Calculated properties

[DFT-HSE06] InScSe2(11-20) surface (space group R-3m), 3.9 Å film: calculated band gap = 2.6 eV
[DFT-PBEsol] NiPtO2, (11-20) film, about 7 Å thick (on the ordered crystal's own axes), with Cr for the outermost Ni: calculated band gap = 0.0 eV
[DFT-HSE06] NaRbS(100) surface (space group P4/nmm), 11.6 Å film: calculated band gap = 2.7 eV
[AM05] YSn3, (111) film, about 11 Å thick: calculated band gap = 0.0 eV